Calculated properties

Sb1 Sc1 Y1 [I4/mmm, No. 139]
functional: r²SCAN+rVV10
absorption of a small sphere in water (400 to 700 nm): 13 μm²/μm³
absorption of a small sphere in water (700 to 1350 nm): 8.5 μm²/μm³